Q: What does r²SCAN give for MgCd2Zn3O6 (P3m1, #156)?
A: The E_form is -1.64 eV per atom.

Task: estimate the r²SCAN+SOC result for Au2In (Cmc21, #36).
Answer: E_form -0.19 eV per atom

Q: What does GGA-PBEsol give for InGa4N5 (R3m, #160)?
A: The E_form is -0.41 eV per atom.

Q: What does GGA-PBEsol give for Cs2SnCl4I2 (I4/mmm)?
A: The E_form is -1.42 eV per atom.

Q: What does AM05 give for BaCuP (P-6m2, #187)?
A: The E_form is -0.76 eV per atom.

Task: estimate the GGA-PBEsol result for Cd2MgSeTe2 (P3m1, #156).
Answer: E_form -0.59 eV per atom

Q: What does MACE-MPA-0 (machine-learned potential) give for ScInZr2O4 (Cmmm, #65)?
A: The E_form is -2.34 eV per atom.

Q: What does LDA give for Y6In3PN2 (C2/m, #12) (remark: doubtful: it includes the strain energy of another functional's geometry)?
A: The E_form is -1.17 eV per atom.

Q: What does MS0 give for La2Ni (I4/mcm, #140)?
A: The E_form is -0.13 eV per atom.

Task: estimate the RPA@r²SCAN result for LiZrPdGa (F-43m, #216).
Answer: E_form -0.67 eV per atom

Task: estimate the LDA result for Hf3TaRh2 (P4/mmm, #123) (remark: doubtful: it includes the strain energy of another functional's geometry).
Answer: E_form -0.60 eV per atom

Q: What does SCAN give for MgAgAlTe3 (Cm, #8) (remark: doubtful: it includes the strain energy of another functional's geometry)?
A: The E_form is -0.56 eV per atom.

Q: What does rev-vdW-DF2 give for HfSnS2Te2 (P3m1, #156)?
A: The E_form is -0.72 eV per atom.

Q: What does MS-B86bl give for K2PdSe2 (Cmc21, #36)?
A: The E_form is -0.89 eV per atom.

Task: estimate the GGA-PBEsol result for YIrAl4Si2 (P4/mmm).
Answer: E_form -0.57 eV per atom

Task: estimate the PET-MAD-S 1.6 (machine-learned potential) result for Pt2CuAl (Fm-3m).
Answer: E_form -0.72 eV per atom

Q: What does HSE06 give for Cu5Sn2 (P4/mmm) (remark: doubtful: it includes the strain energy of another functional's geometry)?
A: The E_form is 0.07 eV per atom.

Q: What does r²SCAN give for Nb3Ru6InGa2 (Immm, #71)?
A: The E_form is -0.51 eV per atom.

Task: estimate the LDA result for In2Ga2NP2As (Pmm2, #25).
Answer: E_form -0.20 eV per atom

Task: estimate the LDA result for AlLa2 (P4/mmm, #123) (remark: doubtful: it includes the strain energy of another functional's geometry).
Answer: E_form -0.19 eV per atom

Q: What does GGA-PBEsol give for Y6Sb3Te2Se (C2/m)?
A: The E_form is -1.40 eV per atom.

Task: estimate the LDA result for CaCdSn3O8 (Cm, #8) (remark: doubtful: it includes the strain energy of another functional's geometry).
Answer: E_form -2.18 eV per atom

Q: What does GGA-PBEsol give for Ag2AlBSe4 (I-4, #82)?
A: The E_form is -0.31 eV per atom.

Q: What does WC give for SrMg3SnN4 (Cm) (remark: doubtful: it includes the strain energy of another functional's geometry)?
A: The E_form is -0.83 eV per atom.

Q: What does r²SCAN give for In5Al3P4Sb4 (R3m, #160)?
A: The E_form is -0.30 eV per atom.

Q: What does AM05 give for Mn2ZnGaGe2 (Cmcm, #63) (remark: doubtful: it includes the strain energy of another functional's geometry)?
A: The E_form is -0.11 eV per atom.

Q: What does LDA give for cubic YOH (F-43m, #216)?
A: The E_form is -2.56 eV per atom.

Task: estimate the SOGGA11 result for ScTiS (P4/nmm).
Answer: E_form -1.23 eV per atom

Task: estimate the PBEsol+D3(BJ) result for Ga4Pb (I4/m, #87).
Answer: E_form 0.03 eV per atom

Task: estimate the r²SCAN result for Na2AgAsS4 (I-4, #82).
Answer: E_form -0.67 eV per atom

Task: estimate the GGA-PBEsol result for Al2SiSe (I-42d, #122).
Answer: E_form -0.26 eV per atom

Q: What does HSE06 give for W2P3 (P-6m2, #187) (remark: doubtful: it includes the strain energy of another functional's geometry)?
A: The E_form is -0.42 eV per atom.